Formula & Case & Method & Remark & Insertion energy at the most favorable site (from the gas phase, negative when bound, median across 5 cells) [eV] \\
\hline
porous organosilicate glass (SiCOH) with a CH3:Si ratio of 2:3 (Si27C18O45H54 model) & one CO2 molecule & rev-vdW-DF2 on r2SCAN+rVV10 geometries & not checked against measurements; the glass is a bond-switching model & -0.34 \\